Simulation summary

At the r²SCAN+rVV10//rev-vdW-DF2 level, the reaction IrCp(CO)2* → IrCp(CO)* + CO* on Ir(111) (remark: this method puts whole depositions too far uphill) shows a reaction energy (each species adsorbed separately) of -0.42 eV. According to rev-vdW-DF2//r²SCAN+rVV10, the reaction [C5H14NSi]* + AlMe2(OiPr) → Me* + [C5H14NSi]AlMe(OiPr)* (AlMe2(OiPr) = isopropoxodimethylaluminium) at a full inhibitor layer of (dimethylamino)trimethylsilane (bound by SiMe3(NMe2) → SiC5H14N* + ½ H2; 2.0 per nm²) on clean tungsten (110) surface (surface cell area 1.48 nm²) (remark: not checked against measurements; other bonds change too) has a reaction energy (from the separated reactants to the adsorbed products) of -0.23 eV. At the rev-vdW-DF2 level, H atom transfer from adsorbed C₂H₆ to the Si-terminated C54-TiSi₂(111) surface, leaving C₂H₅* (remark: not checked against measurements) shows a reaction energy (each species adsorbed separately) of 0.11 eV. At the r²SCAN+rVV10//rev-vdW-DF2 level, the H-transfer step from adsorbed NH₂NH to the Mo(110) surface, NH₂NH* → NHNH* + H* (remark: not checked against measurements) shows a reaction energy (each species adsorbed separately) of -0.88 eV. At the ωB97M-V//r²SCAN+rVV10 level, the reaction HfCl4 → HfCl3* + Cl* at a full inhibitor layer of butylphosphonic acid (bound by BuPO3H2 + OH* → PC4H10O3* + H2O; 3.3 per nm²), less one molecule per cell, on a-HfO₂ with an OH site density of 6.7 sites/nm² (surface cell area 1.19 nm²) (remark: not checked against measurements; one patch of a glass that a learned potential made) shows a reaction energy (from the separated reactants to the adsorbed products) of -2.01 eV. According to optB88-vdW//rev-vdW-DF2, C₂H₆_ad → 2 CH₃_ad on Rh(111) (remark: not checked against measurements) has a reaction energy (each species adsorbed separately) of 0.47 eV. At the r²SCAN on r²SCAN+rVV10 geometries level, the reaction Si-O + NH3 → Si-NH2 + H-O of one molecule with one Si-O bond in amorphous Si₄₀O₄₀N₁₈C₁₀H₁₄ cell representing SiOCN with 11 at.% H (single site chosen for a low-energy TS and product: bond length 1.65 Å, Si under attack bound to 2 O and 2 N, departing O bound to 2 Si with a bond angle of 134°) (remark: the same calculation in r2SCAN+rVV10 missed its lab check on reaction energies; the glass is a bond-switching model) shows a reaction energy (from the free gas and the empty glass, negative if favourable) of -0.72 eV. At the RPBE//rev-vdW-DF2 level, the SiN(CH₃)₂* + H* → HN(CH₃)₂* + Si* step on the Si-terminated (110) facet of Mo₃Si (remark: not checked against measurements) shows a reaction energy (each species adsorbed separately) of -0.43 eV. According to r²SCAN+rVV10//rev-vdW-DF2, the reaction Sc(acac)* → Sc* + acac* on Al/Sc-terminated Al3Sc(111) (acac: acetylacetonate) (remark: this method puts whole depositions too far uphill) has a reaction energy (each species adsorbed separately) of 1.44 eV. At the r²SCAN+rVV10//rev-vdW-DF2 level, SiClI₃* → SiI₃* + Cl* on the Si-terminated tetragonal WSi₂(112) surface (remark: not checked against measurements; an adsorbate has partly split) shows a reaction energy (each species adsorbed separately) of -1.51 eV. According to optB88-vdW//r²SCAN+rVV10, the reaction [C2F3O2]* + Hf(NMe2)4 → NMe2* + [C2F3O2]Hf(NMe2)3* (Hf(NMe2)4 = tetrakis(dimethylamido)hafnium) at a full inhibitor layer of CF3COOH (bound by CF3COOH → C2O2F3* + ½ H2; 6.3 per nm²), less one molecule per cell, on clean ruthenium (0001) surface (surface cell area 1.57 nm²) (remark: not checked against measurements) has a reaction energy (from the separated reactants to the adsorbed products) of -1.59 eV. According to rev-vdW-DF2//r²SCAN+rVV10, the reaction [C6H6N]* + Hf(MeCp)2Me(OMe) → Me* + [C6H6N]Hf(MeCp)2(OMe) (Hf(MeCp)2Me(OMe) = methoxo(methyl)bis(methylcyclopentadienyl)hafnium) at a full inhibitor layer of aniline (bound by aniline → C6H6N* + ½ H2; 5.4 per nm²), less one molecule per cell, on clean copper (111) surface (surface cell area 1.48 nm²) (remark: not checked against measurements; a surface atom is drawn up, over an unknown barrier) has a reaction energy (from the separated reactants to the adsorbed products) of 0.79 eV. According to r²SCAN+rVV10, the reaction BuPO3H2 → O2P(OH)Bu* + H* (by O-H scission; BuPO3H2 = butylphosphonic acid) on clean cobalt (0001) surface (surface cell area 1.47 nm²) (remark: not checked against measurements) has a reaction energy (from the separated reactants to the adsorbed products, with the surface annealed) of -2.53 eV. According to r²SCAN+rVV10//rev-vdW-DF2, the reaction H2* + F* → HF* + H* on Al-terminated Al3Ti(110) (remark: not checked against measurements) has a reaction energy (each species adsorbed separately) of 1.17 eV. According to optB88-vdW//rev-vdW-DF2, the reaction cyclo[CH(SiI)CHCHCHCH]* → cyclo[CH(Si)CHCHCHCH]* + I* on Ni-terminated δ-Ni2Si(100) (axes b < a < c) (remark: not checked against measurements) has a reaction energy (each species adsorbed separately) of -0.86 eV. According to r²SCAN+rVV10, the etch step (*Si)GeF3 + *Si-F → *Si + *Si + GeF4(g) (GeF4 leaving, with a neighbour's F; once the site has reacted with 2 F2) on Si0.5Ge0.5(100)-(2×1), with one F on each dimer atom (at a site where one Ge atom starts bonded to F at 1.70, F at 1.74, F at 1.75, Si at 2.38 Å, 1.22 nm² cell) (remark: not checked against measurements; one random arrangement of the alloy; other bonds change too) has a reaction energy (to the adsorbed products, before desorption) of 2.09 eV. According to rev-vdW-DF2//r²SCAN+rVV10, the reaction O-H* + O-HfCl3* → (O)2HfCl2* + HCl (later ligand exchange; following O-H* + HfCl4 → O-HfCl3* + HCl; the grafted Hf is bonded to one O and one OH of the surface) on α-cristobalite SiO₂(101) with single silanols (one OH per surface Si) at 4.9 per nm² (1.63 nm² supercell) (remark: not checked against measurements) has a reaction energy (to the separated products) of 0.63 eV, a reaction energy (to the adsorbed products, before desorption) of 0.48 eV and a desorption energy of the gaseous product of 0.15 eV. At the optB88-vdW//rev-vdW-DF2 level, H loss from CH₃CH₂CH₂* to give CH₃CHCH₂* and H* on the N-terminated (101̄1) facet of epsilon-TaN (remark: not checked against measurements) shows a reaction energy (each species adsorbed separately) of -0.82 eV. According to RPBE//rev-vdW-DF2, the elementary step SiH₂N(C(CH₃)(NCH(CH₃)₂))(CH(CH₃)₂)* → SiHN(C(CH₃)(NCH(CH₃)₂))(CH(CH₃)₂)* + H* over CoSi₂(111) with Si termination (remark: not checked against measurements) has a reaction energy (each species adsorbed separately) of -0.12 eV. According to HSE06-D3(BJ)//r²SCAN+rVV10, the reaction SnCl2(g) → SnCl2* (addition to dangling bonds; the Sn atom bridges the two sites) at the two atoms of one dimer (bare Si and bare Si) on 2×1-reconstructed Si(001) with all other surface sites terminated by Cl (cell area 2.36 nm²) (remark: not checked against measurements) has a reaction energy (from the separated reactants to the product) of -1.42 eV. According to rev-vdW-DF2, the reaction CH3* → CH2* + H* on Al-terminated RuAl(100) precovered with 7.4 CH3 per nm² (supercell area of 1.07 nm²) (remark: not checked against measurements; the layer rearranges into a higher form than its reference, and a lower one may exist) has a reaction energy (each species adsorbed separately) of 0.42 eV. According to ωB97M-V//r²SCAN+rVV10, the reaction O-H* + TiCl4 → O-TiCl3* + HCl on a-Al₂O₃ with an OH site density of 7.2 sites/nm² (surface cell area 1.11 nm²) (remark: not checked against measurements; one patch of a glass that a learned potential made; other bonds change too; the slab has a lower form) has a reaction energy (from the separated reactants to the adsorbed products) of -1.43 eV, a reaction energy (from the separated reactants to the separated products) of -1.02 eV and a desorption energy of the gaseous product of 0.42 eV. According to rev-vdW-DF2//r²SCAN+rVV10, the etch step (*N)3SiF + F2(g) → (*N)2SiF2 + *NF (F2 breaking the Si-N back bond) on F/NH-terminated a-Si₃N₄ (4.3 F/nm², 4.3 NH/nm²) (reacting Si: initial d(Si-F) = 1.58 Å, d(Si-N) = 1.73, 1.77, 1.80 Å, 1.80 Å bond broken, 1.16 nm² supercell) (remark: not checked against measurements; its edge-sharing tetrahedra may be unusually reactive; one patch of a glass that a learned potential made; one site of one small amorphous model; the surface is metastable, as it has a lower form) has a reaction energy (from the separated reactants to the product) of -3.84 eV. At the HSE06-D3(BJ)//r²SCAN+rVV10 level, the reaction Sb (second layer) + Si (top layer) → Sb (top layer) + Si (second layer) (direct exchange between the top two layers; the two bonded atoms swap places directly, with no adatom or vacancy to help) on clean Si(001)-2×1, strained by +3.0% in its plane (2.51 nm² cell) (remark: not checked against measurements; a bare dimer is flat rather than buckled in some state; its electronic state is in doubt; on this stretched face a flat dimer may be lower) shows a reaction energy of -0.90 eV.